First-principles data

Within PET-OMat-S (machine-learned potential), CrGeTe$_2$(0 0 1) (space group Pnnm) (8.2-Å-thick slab) is found to have a specific surface energy of 0.29 J/m2.
Within PBEsol, Pb$_4$SnSe$_5$(11$\bar{2}$0) (space group R$\bar{3}$m) (8.6-Å-thick slab) is found to have a specific surface energy of 0.35 J/m2.
Within RPBE, Ag(1 1 1) (9.6-Å-thick slab) is found to have a specific surface energy of 0.58 J/m2. Measurements on Ag (Fm-3m) find a mean surface energy of 1.1 J/m² (solid-vapour, at the melting point).
AlSb(1 1 0) (15.2-Å-thick slab) was studied in PET-OMAD-S+D3(BJ) (machine-learned potential), where its specific surface energy equals 0.86 J/m2.
CoAl$_6$(0 0 1) (space group C2/m) (12.7-Å-thick slab) was studied in optB88-vdW (remark: doubtful: it includes the strain energy of another functional's geometry), where its specific surface energy equals 0.96 J/m2.
Within EAM (force field), ordered W$_{0.5}$Mo$_{0.5}$(0 1 0) (space group Cmmm) (18.0-Å-thick slab) is found to have a specific surface energy of 2.38 J/m2.
The (100) surface of ZrO2 (space group P42/nmc) (8.9 Å film) was studied in PBEsol, where its specific surface energy equals 1.53 J/m2. In experiments on ZrO2 (tetragonal, P42/nmc), the mean surface energy is 0.9 J/m² (powder, nanostructure, surface enthalpy, nanocrystalline, area from XRD crystallite size, oxide melt solution calorimetry).
Within RPBE, the (100) surface of HfO2 (space group Pca21) (10.4 Å film) (remark: doubtful: it includes the strain energy of another functional's geometry) is found to have a specific surface energy of 0.82 J/m2.
Within MEAM (force field), CsCl-type PdAl(1 1 0) (10.8-Å-thick slab) is found to have a specific surface energy of 1.47 J/m2.
Ni$_2$AlAs(0 1 0) (space group Pmc2$_1$) (17.0-Å-thick slab) was studied in optB88-vdW (remark: doubtful: it includes the strain energy of another functional's geometry), where its specific surface energy equals 1.17 J/m2.
Within MACE-MPA-0 (machine-learned potential), ScVGe$_4$(1 1 0) (space group F222) (6.6-Å-thick slab) is found to have a specific surface energy of 1.12 J/m2.
ordered Rb$_{0.5}$Na$_{0.5}$Cl$_{0.5}$I$_{0.5}$(1 1 0) (space group P4mm) (6.5-Å-thick slab) was studied in PBEsol (remark: doubtful: it includes the strain energy of another functional's geometry), where its specific surface energy equals 0.11 J/m2.
The (110) surface of IrNiCuAl3 (space group P4mm) (6.3 Å film) was studied in r²SCAN (remark: doubtful: it includes the strain energy of another functional's geometry), where its specific surface energy equals 1.73 J/m2.
The (110) surface of Ni2CuZn (space group Fm-3m) (8.0 Å film) was studied in PET-OMat-S (machine-learned potential), where its specific surface energy equals 1.67 J/m2.
ordered Hf$_{0.5}$Ti$_{0.5}$O$_2$(1 0 0) (space group P2$_1$) (4.9-Å-thick slab) was studied in PET-OMat-S (machine-learned potential), where its specific surface energy equals 1.08 J/m2.
Within PBEsol, ordered Na$_{0.75}$Li$_{0.25}$S(11$\bar{2}$0) (space group P$\bar{6}$m2) (6.5-Å-thick slab) is found to have a specific surface energy of 0.39 J/m2.